compound  space group  method  result
ReYB$_4$  Pbam, orthorhombic  r²SCAN  permittivity at 633 nm (ε1) 8.4; permittivity at 633 nm (ε2) 15
In$_2$FeTeSe$_3$  P1, triclinic  HSE06  calculated least direct gap 1.99 eV; calculated band gap with spin-orbit coupling 1.98 eV